Calculations on gaseous WO(NH2)3Cl with ωB97X-D3(BJ) yield a μ of 1.89 D.
With ωB97X-D3(BJ), we obtain for gaseous Nb(NH2)2Cl3 a μ of 3.88 D.
Calculations on gaseous Al(CH3)ClF with ωB97X-D3(BJ) yield a μ of 2.23 D.
Calculations on gaseous Mn(C13H19)(CO)2 (C13H19 has SMILES C=CCCc1c(C)c(C)c(C)[c-]1C) (from the crystal with space group P21/c, 4 formula units per primitive cell, hypothetical packing copied from the Re analogue) with rev-vdW-DF2 yield a μ of 4.64 D and an average manganese–carbon bond length of 2.056 Å.
Calculations on gaseous Cu(P(CH3)3)(C2H5) with ωB97X-D3(BJ) yield a μ of 7.07 D.
Calculations on gaseous RuH(CH2CHCH2)2(CH3) with ωB97X-D3(BJ) (remark: a species has a lower, rearranged form) yield a μ of 1.38 D.
Calculations on gaseous MoO(SiCl(OSiH3)2)Cl3 with ωB97X-D3(BJ) yield a μ of 0.75 D.
Calculations on gaseous Cd(C6H12N2)(Me)2 (C6H12N2 has SMILES C1CN2CCN1CC2) (from the crystal with space group Pnma, 4 formula units per primitive cell) with rev-vdW-DF2 yield a μ of 2.24 D, a lowest ω_harm of 6 1/cm, an average cadmium–carbon bond length of 2.146 Å and an average cadmium–nitrogen bond length of 2.690 Å.
With ωB97X-D3(BJ), we obtain for gaseous RhH2(SH)(CO)3 a μ of 2.88 D.
With ωB97X-D3(BJ), we obtain for gaseous W(CH3)4(NH2)2 a μ of 1.79 D.
Calculations on gaseous Sc(acac)2I (acac: acetylacetonate) with ωB97X-D3(BJ) yield a μ of 5.30 D.
Calculations on gaseous Hf(Si(OSiH3)3)(CH3O)3 with ωB97X-D3(BJ) yield a μ of 4.46 D.